First-principles data

Formula; Symmetry; Case; Method; Remark; Result
tetragonal NbAl3 (niobium trialuminide); I4/mmm; S interstitial migration, in the fastest direction, nearly isotropic; r2SCAN+rVV10 + harmonic transition-state theory on rescaled r2SCAN geometries and vibrations; "not checked against measurements; most of the impurity would be trapped at vacancies, so a measured diffusivity would be lower; reaching this path from the most stable site may cost more"; "log10 of the diffusivity in m²/s (100 °C) -20.2; log10 of the diffusivity in m²/s (400 °C) -13.9; log10 of the diffusivity in m²/s (800 °C) -10.8; activation energy of diffusion (Arrhenius slope at 400 °C) 1.07 eV; log10 of the diffusion prefactor D0 in m²/s (400 °C) -5.8"
cubic Ni3Si (trinickel silicide); Pm-3m; He interstitial migration; r2SCAN + harmonic transition-state theory; "not checked against measurements; most of the impurity would be trapped at vacancies, so a measured diffusivity would be lower"; "log10 of the diffusivity in m²/s (100 °C) -12.2; log10 of the diffusivity in m²/s (400 °C) -9.4; log10 of the diffusivity in m²/s (800 °C) -8.1; activation energy of diffusion (Arrhenius slope at 400 °C) 0.47 eV; log10 of the diffusion prefactor D0 in m²/s (400 °C) -5.9"
cubic CoSi (cobalt monosilicide); P213; S interstitial migration; RPBE + harmonic transition-state theory on rescaled r2SCAN geometries and vibrations; "not checked against measurements; the small cell strains the interstitial, raising its energy; the small cell strains the saddle, raising its energy; most of the impurity would be trapped at vacancies, so a measured diffusivity would be lower"; "log10 of the diffusivity in m²/s (100 °C) -12.4; log10 of the diffusivity in m²/s (400 °C) -10.3; log10 of the diffusivity in m²/s (800 °C) -9.4; activation energy of diffusion (Arrhenius slope at 400 °C) 0.34 eV; log10 of the diffusion prefactor D0 in m²/s (400 °C) -7.8"
excess hydrogen atom in a-Ta50C25N25; -; mean over cells, no tunneling; RPBE + harmonic transition-state theory on rescaled r2SCAN geometries and vibrations; "not checked against measurements; the chain of hops may not join up in DFT; a cell of the glass isn't fully settled; the settled glass's own saddles weren't calculated, which makes the barrier unsure; for H in metallic glasses such barriers are mostly above the measured ones; a learned potential made the glass; may be off by several orders of magnitude"; "log10 of the diffusivity in m²/s (25 °C) -30.9; log10 of the diffusivity in m²/s (100 °C) -26.0; log10 of the diffusivity in m²/s (400 °C) -17.2"